- monoclinic ZnPdPt2Mg4 (No. 12): DFT-r2SCAN mean density of states in a window of roughly ±0.4 eV centred on EF 0.319 states/eV per atom